Simulation summary

- orthorhombic VCoSi (space group Pnma), ε_biax = +3% in the (010) plane: r2SCAN (remark: doubtful) energy relative to the unstrained cell 19.57 meV/atom
- orthorhombic Ti2Cr2CN3 (space group Cmm2), ε_[001] = +1%, uniaxial: MACE-MPA-0 (machine-learned potential) energy relative to the unstrained cell 0.778 meV/atom, uniaxial stress, positive in tension 2.728 GPa
- fluorite-type PtSn2, ε_biax = -1.5% in the (111) plane: PET-OMat-S (machine-learned potential) energy relative to the unstrained cell 0.921 meV/atom, mean in-plane stress, positive in tension -0.521 GPa
- rhombohedral CaSnO3 (space group R-3), [0001], [1-100] shear strain component = +2.25%: PET-OMat-S (machine-learned potential) energy relative to the unstrained cell 1.088 meV/atom, shear stress 1.123 GPa
- monoclinic ordered RuGe0.5Si0.5 (space group P2_1), ε_biax = -1.2% in the (010) plane: PBEsol energy relative to the unstrained cell 3.611 meV/atom, mean in-plane stress, positive in tension -3.538 GPa
- orthorhombic ordered Sn0.25Ge0.75Se0.75Te0.25 (space group Amm2), ε_biax = +2% in the (100) plane: SevenNet-l3i5 (machine-learned potential) energy relative to the unstrained cell 3.950 meV/atom, mean in-plane stress, positive in tension 1.211 GPa
- rhombohedral GaAl6Sb4As3 (space group R3m), ε_biax = +1.5% in the (0001) plane: PBEsol energy relative to the unstrained cell 4.537 meV/atom, mean in-plane stress, positive in tension 1.821 GPa
- Mo3Pt3Co2 (space group Pmm2), +3% shear strain between [001] and [100]: MACE-MPA-0 (machine-learned potential) energy relative to the unstrained cell 4.000 meV/atom, shear stress 2.951 GPa